Q: What does r²SCAN+rVV10 give for the band of the wag of NH2 bonded to N (mixed with the N-N stretch of NH2 bonded to N; one mode per cell) at the reacting site after the step N-MoF5* + N2H4 → N-MoF4(NHNH2)* + HF (earlier: MoF6 binds at N-H and loses F as HF; one surface proton had also moved) on NH$_2$/NH-terminated β-Si$_3$N$_4$(0001) (6.0 NH$_2$ nm⁻², 6.0 NH nm⁻²) (supercell cross-section 1.5 nm²) (remark: such values missed their lab check in r2SCAN+rVV10; the product may have lower forms)?
A: The harmonic normal-mode frequency is 874 cm⁻¹ and the harmonic frequency of the deuterated isotopologue (D replacing H) is 701 cm⁻¹.

Q: What does ωB97X-D3(BJ) give for gaseous SiHClBr⁺ (singlet, cation of: bromochlorosilyl radical)?
A: The harmonic normal-mode frequency no. 1 of 6 counted from the lowest is 173 cm⁻¹, the harmonic normal-mode frequency no. 2 of 6 counted from the lowest is 500 cm⁻¹, the harmonic normal-mode frequency no. 3 of 6 counted from the lowest is 524 cm⁻¹, the harmonic normal-mode frequency no. 4 of 6 counted from the lowest is 707 cm⁻¹, the harmonic normal-mode frequency no. 5 of 6 counted from the lowest is 813 cm⁻¹ and the harmonic normal-mode frequency no. 6 of 6 counted from the lowest is 2361 cm⁻¹.

Q: What does r²SCAN+rVV10 give for the band of the symmetric Si-H stretch of SiH3 bonded to Si (one mode per cell) at the reacting site after the step SiH4(g) → SiH3* + H* (at an adatom and the nearest rest atom (bare Si and bare Si)) on clean Si(111)-2×2 with adatoms (supercell cross-section 1.5 nm²) (remark: the product may have lower forms)?
A: The harmonic normal-mode frequency is 2190 cm⁻¹, the 0→1 transition wavenumber (Morse oscillator estimate) is 2112 cm⁻¹ and the harmonic frequency of the deuterated isotopologue (D replacing H) is 1557 cm⁻¹.

Q: What does PBEsol give for the band of the bend of CH bonded to two C and Hf (mixed with the bend of OH bonded to two Al; the 6th highest in wavenumber of 8 such; one mode per cell) at the reacting site after the step O-H* + Hf(MeCp)2Me(OMe) → O-Hf(MeCp)2(OMe)* + CH4 on OH-terminated α-Al$_2$O$_3$(0001) with 15.3 bridging OH nm⁻² (supercell cross-section 1.4 nm²) (remark: such values missed their lab check in r2SCAN+rVV10; the product may have lower forms)?
A: The harmonic normal-mode frequency is 873 cm⁻¹.

Q: What does r2SCAN give for the beryllium–oxygen complex ($\mathrm{Be_{Ga}}$–$\mathrm{O_{N}}$) in hexagonal GaN (charge 0, C3v symmetry, local vibrational mode: the highest of 4, 2-fold degenerate) (remark: may lie within the host's longitudinal optical band)?
A: The mode frequency (harmonic) is 755 cm⁻¹ and the harmonic frequency from the reduced set of displacements used to compare functionals is 757 cm⁻¹.

Task: estimate the r²SCAN+rVV10 result for the band of the antisymmetric Hf-Cl stretch of Cl bonded to Hf (one mode per cell) at the reacting site before the step O-H* + O-HfCl3* → (O)2HfCl2* + HCl (earlier: HfCl4 binds at O-H and loses Cl as HCl) on amorphous SiO$_2$ slab bearing 4.1 OH per square nanometer of surface (supercell cross-section 1.5 nm²) (remark: such values missed their lab check in r2SCAN+rVV10; one small patch, and a learned potential made the glass; less sure, as it couples to atoms that were held).
Answer: harmonic normal-mode frequency 328 cm⁻¹ and harmonic frequency of the deuterated isotopologue (D replacing H) 323 cm⁻¹

Task: estimate the ωB97X-D3(BJ) result for gaseous Ru(N2) (name: (dinitrogen)ruthenium).
Answer: harmonic normal-mode frequency no. 1 of 4 counted from the lowest 316 cm⁻¹, harmonic normal-mode frequency no. 2 of 4 counted from the lowest 318 cm⁻¹, harmonic normal-mode frequency no. 3 of 4 counted from the lowest 463 cm⁻¹ and harmonic normal-mode frequency no. 4 of 4 counted from the lowest 2292 cm⁻¹

Task: estimate the RPBE at r²SCAN's lattice result for the vacancy–hydrogen complex ($\mathrm{Va_{In}}$–$\mathrm{H_{i}}$) in InGaZnO$_4$ (P2/m, monoclinic) (Ga and Zn ordered in rows, charge -2, Cs symmetry, local vibrational mode: the 3rd highest of 3, a bend or wag of H across its bond to O).
Answer: mode frequency (harmonic) 808 cm⁻¹

Task: estimate the ωB97X-D3(BJ) result for gaseous SiO2⁻ (doublet, anion of: silicon dioxide).
Answer: harmonic normal-mode frequency no. 1 of 3 counted from the lowest 349 cm⁻¹, harmonic normal-mode frequency no. 2 of 3 counted from the lowest 961 cm⁻¹ and harmonic normal-mode frequency no. 3 of 3 counted from the lowest 1231 cm⁻¹

Q: What does r²SCAN+rVV10 give for the band of the antisymmetric Hf-Cl stretch of Cl bonded to Hf (one mode per cell) at the reacting site after the step O-H* + HfCl4 → O-HfCl3* + HCl on Ge(100)-(2×1), with one OH and one H on each dimer, and every OH on the same side of the row (1.3 nm² cell) (remark: the product may have lower forms)?
A: The harmonic normal-mode frequency is 331 cm⁻¹ and the harmonic frequency of the deuterated isotopologue (D replacing H) is 330 cm⁻¹.

Q: What does RPBE at r²SCAN's lattice give for the carbon–silicon complex ($\mathrm{C_{O}}$–$\mathrm{Si_{Hf}}$) in baddeleyite-type HfO$_2$ (charge +4, at a 3-fold site of O, C1 symmetry, local vibrational mode: the 2nd highest of 3, mainly a stretch of O-C) (remark: its lab check passed, but had no case like this)?
A: The mode frequency (harmonic) is 1324 cm⁻¹.

Task: estimate the r2SCAN result for N on C's site next to interstitial O in 4H-SiC (P63mc) (4H polytype, charge +1, Cs symmetry, local vibrational mode: the 2nd highest of 2, in a phonon gap) (remark: its lab check passed, but had no case like this).
Answer: mode frequency (harmonic) 720 cm⁻¹ and harmonic vibrational frequency with the defect's ¹⁴N replaced by ¹⁵N 708 cm⁻¹

Task: estimate the rev-vdW-DF2 result for the band of the bend of SiH bonded to two Ge and Si (2 modes per cell) at the reacting site after the step SiH4(g) → SiH3* + H* (at the two atoms of one dimer (bare Si and bare Si)) on clean Si0.25Ge0.75(001)-2×1 (2.5 nm² cell) (remark: the product may have lower forms).
Answer: intensity-weighted band center in the harmonic approximation 580 cm⁻¹

Q: What does HSE06 at r²SCAN's lattice give for interstitial Si in zinc-blende SiGe (F-43m) (an ordered alloy, charge 0, C1 symmetry, local vibrational mode: the highest of 4)?
A: The harmonic frequency calculated in the 64-atom host supercell with one k-point is 490 cm⁻¹.

Task: estimate the ωB97X-D3(BJ) result for gaseous InFI2 (name: fluorodiiodoindium).
Answer: harmonic normal-mode frequency no. 1 of 6 counted from the lowest 49 cm⁻¹, harmonic normal-mode frequency no. 2 of 6 counted from the lowest 96 cm⁻¹, harmonic normal-mode frequency no. 3 of 6 counted from the lowest 113 cm⁻¹, harmonic normal-mode frequency no. 4 of 6 counted from the lowest 195 cm⁻¹, harmonic normal-mode frequency no. 5 of 6 counted from the lowest 270 cm⁻¹ and harmonic normal-mode frequency no. 6 of 6 counted from the lowest 605 cm⁻¹

Task: estimate the r2SCAN result for the fluorine–hydrogen complex ($\mathrm{F_{S}}$–$\mathrm{H_{i}}$) in molybdenite (MoS$_2$) (P6$_3$/mmc, hexagonal) (2H polytype, at the measured lattice, charge 0, Cs symmetry, local vibrational mode: the 3rd highest of 3, a bend or wag of H across its bonds to Mo and F).
Answer: mode frequency (harmonic) 663 cm⁻¹ and harmonic frequency with the defect's H replaced by D 503 cm⁻¹

Q: What does rev-vdW-DF2 give for the band of the torsion of OH2 bonded to Al (mixed with the Al-O stretch of OH bonded to Al; bend of OH bonded to Al; one mode per cell) on AlN(0001) covered by 3/4 ML OH + 1/4 ML H$_2$O at Al atop sites (supercell cross-section 1.0 nm²) (remark: the slab has an unscreened polarization field)?
A: The harmonic normal-mode frequency is 750 cm⁻¹.

Q: What does r²SCAN+rVV10 give for the band of the rock of CH3 bonded to Si (mixed with the antisymmetric Si-C stretch of CH3 bonded to Si; the 3rd highest in wavenumber of 3 such; 3 modes per cell) at the reacting site after the step O-H* + SiMe3(NMe2) → O-SiMe3* + HNMe2 on hydroxylated bixbyite In$_2$O$_3$(111) surface with 3.4 bridging OH/nm² (supercell cross-section 1.8 nm²) (remark: such values missed their lab check in r2SCAN+rVV10; noisy force constants; the product may have lower forms)?
A: The intensity-weighted band center in the harmonic approximation is 674 cm⁻¹ and the harmonic frequency of the deuterated isotopologue (D replacing H) is 539 cm⁻¹.

Task: estimate the PBEsol at r²SCAN's lattice result for a vacancy of O next to interstitial H in rutile SnO2 (P42/mnm) (charge +1, C2v symmetry, local vibrational mode: the 3rd highest of 3) (remark: the H fills the vacancy; may lie within the host's longitudinal optical band).
Answer: mode frequency (harmonic) 720 cm⁻¹